DFT results

[HSE06] adjacent Co_Mo–O_S complex in free-standing monolayer 2H-MoS2 (remark: such values missed their lab check): transition level above valence band (-1/-2) = 2.33 eV, transition level below conduction band (-1/-2) = -0.11 eV, transition level relative to the vacuum level (-1/-2) = -4.04 eV